First-principles data

We ran r2SCAN ΔSCF on H_i-Sn_Hf in baddeleyite-type hafnium oxide (charge -1, atom: Hf with 7 O at 2.06 to 2.31 Å and 1 H at 2.08 Å, 2.1 Å from the defect) (remark: such values missed their lab check, which had only other elements; the frozen core may make Hf's shifts 10 to 20% too large) and found that its Hf 4f binding energy shift with respect to the pristine bulk is -0.47 eV, its initial-state contribution to the Hf 4f core-level shift relative to the perfect crystal is -0.31 eV and its final-state term of the Hf 4f CLS (referenced to the defect-free bulk) is -0.16 eV. When a Hf atom (bonded to 7 O at 2.00 to 2.41 Å; 0.5 Å into the amorphous SiO2 from the SiO2/HfO2 interface nearest the channel's upper face) in a stack of HfO2/SiO2 on Si(001) (model 2) is calculated with PBEsol ΔSCF on HSE06 geometries (remark: atoms' shifts narrowly missed their lab check; one small model of the interface; a final state kept from drawing electrons into an empty level; the frozen core made Hf's shifts 21% too large in test molecules; includes this model's interface dipole), the EB − ⟨EB⟩ for Hf 4f (average taken inside the amorphous HfO2) is 1.00 eV, the Hf 4f binding energy shift without final-state screening, measured from the average line inside the amorphous HfO2 is 0.87 eV and the final-state part of the Hf 4f CLS (vs. a-HfO2 interior mean) is 0.13 eV. When a Hf atom (bonded to 5 O at 1.99 to 2.12 Å; 2.4 Å from the defect's centre; 0.4 Å into the amorphous HfO2 from the interface) at an O vacancy (charge 0; 1.9 Å into the amorphous Al2O3 from the interface) in a stack of amorphous HfO2 film on amorphous Al2O3 is calculated with HSE06 ΔSCF (remark: atoms' shifts narrowly missed their lab check; one small model of the interface; the frozen core made Hf's shifts 21% too large in test molecules), the Hf 4f chemical shift relative to the same atom in the absence of the defect is -0.40 eV. We ran PBEsol ΔSCF on r2SCAN geometries on a Hf atom (bonded to 7 O at 2.08 to 2.26 Å; 5.5 Å into the monoclinic HfO2(010) from the electrode's outer plane) in a stack of monoclinic HfO2(010) sandwiched between TiN(001) electrodes with an excess of 7.5 O atoms/nm² (remark: atoms' shifts narrowly missed their lab check; one small model of the interface; the shift's zero is unsure by a few tenths of an eV; the frozen core made Hf's shifts 21% too large in test molecules) and found that its Hf 4f binding energy shift relative to the average in monoclinic HfO2(010) at 3 to 5.5 Å from the metal is 0.25 eV, its hafnium 4f chemical shift excluding final-state screening, referred to the average photoemission line in monoclinic-phase HfO2(010) between 3 and 5.5 Å from the metal is 0.19 eV and its final-state (screening) contribution to the Hf 4f binding energy shift with respect to the average in monoclinic HfO2(010) at 3–5.5 Å from the metal is 0.06 eV. When a vacancy of O next to interstitial H in HfZrO4 (space group Pc) (polar orthorhombic phase, Hf and Zr in alternate (001) planes, charge +1, on the O site with 2 Hf at 2.04 to 2.14 Å and 1 Zr at 2.17 Å, atom: Hf with 1 H at 2.10 Å and 6 O at 2.10 to 2.20 Å, 2.1 Å from the defect) is calculated with HSE06 ΔSCF on r2SCAN geometries (remark: such values missed their lab check, which had only other elements; the H fills the vacancy; the frozen core may make Hf's shifts 10 to 20% too large), the Hf 4f binding energy shift with respect to the pristine bulk is 0.32 eV. When interstitial H in HfSiO4 (space group I41/amd) (charge -1, atom: Hf with 8 O at 2.11 to 2.28 Å, 4.1 Å from the defect) is calculated with r2SCAN ΔSCF (remark: such values missed their lab check, which had only other elements; the frozen core may make Hf's shifts 10 to 20% too large), the Hf 4f binding energy shift with respect to the pristine bulk is -0.55 eV, the initial-state contribution to the Hf 4f core-level shift relative to the perfect crystal is -0.53 eV and the final-state term of the Hf 4f CLS (referenced to the defect-free bulk) is -0.02 eV. We ran LAK ΔSCF on r2SCAN geometries on a Hf atom (bonded to 5 O at 2.07 to 2.56 Å and 1 N at 2.14 Å; bonded to the added N; 2.7 Å into the orthorhombic Hf0.5Zr0.5O2 from the electrode's outer plane that the polarization points away from) at N on O's site (1.4 Å outside the electrode's outer plane that the polarization points away from) in a stack of TiN(111)/o-Hf0.5Zr0.5O2/TiN(111) capacitor (remark: atoms' shifts narrowly missed their lab check; one small model of the interface; the stack's own moments are left out; without the defect, a final state screened by an electron from the metal, up to 1 eV under the poorly screened one; a final state screened by an electron from the metal, up to 1 eV under the poorly screened one; the frozen core made Hf's shifts 21% too large in test molecules) and found that its Hf 4f chemical shift relative to the same atom in the absence of the defect is -0.18 eV.